DFT results

[r²SCAN] an O vacancy in amorphous InGaZnO4 (cooled at 3 K/ps) (remark: a learned potential made the glass; probably too shallow; leaves out levels buried in the valence band; some of its traps are shallow in r2SCAN, and may ionise in a larger cell): standard deviation over sites of the filled Kohn-Sham defect level (charge 0) = 0.30 eV
[r2SCAN-D4//ωB97X-D3(BJ)] gas-phase dissociative electron attachment e⁻ + MoO2Cl2(NHMe2) → MoO2Cl2⁻ + HNMe2 (remark: not checked against measurements): thermochemical threshold energy at 0 K = -1.49 eV
[r²SCAN] Ir in Fm-3m, shear plane (001), shear direction [100], remaining stresses zero (remark: past the first instability in r2SCAN): shortest Ir-Ir distance (among the unstrained crystal's neighbours, at the highest stress) = 2.59 Å, longest Ir-Ir distance (among the unstrained crystal's neighbours, at the highest stress) = 2.97 Å
[rev-vdW-DF2] Ni(CH3N(CH2)CH2CH2N(CH3)CH3)(ads) on NiSi(111) terminated by a mixed Ni/Si layer (remark: this method missed its lab check): formation energy (against Ni(s), CH4(g), NH3(g) and H2(g)) = 3.35 eV